DFT results

TiIrO4 [P21/c], (010) surface, t_film = 4.6 Å / GGA-PBEsol / electronic DOS in a window of about ±0.2 eV centered on the Fermi energy: 0.814 states/eV per atom
thallium gallium telluride (TlGaTe2) [I4/mcm], (100) surface, t_film = 8.4 Å / r²SCAN / calculated E_g (direct): 1.206 eV